formula	symmetry	functional	largest lasting moment of a d shell in the paramagnet [μB]	largest instantaneous moment of a d shell [μB]	mass enhancement of the quasiparticles
Ti₄PdCu intermetallic	I422, #97	PBEsol+DMFT	0.279	1.697	1.260
calcium palladium fluoride CaPdF₅	Immm, #71	PBEsol+DMFT	0.678	1.187	2.327